Simulation summary

TiGeSi (space group No. 43) by r²SCAN -> DOS near EF (about ±0.2 eV) 0.341 states/eV per atom, direction-averaged Drude plasma frequency 5.144 eV, mean ρ0 × λ over crystal directions 13.16 10⁻¹⁶ Ω m²
CaLi2In (space group Fm-3m), on the lattice of CaAu2In by HISS+SOC -> DOS near EF (about ±0.2 eV) 0.494 states/eV per atom, mean magnitude of the group velocity on the Fermi surface 5.227 10⁵ m/s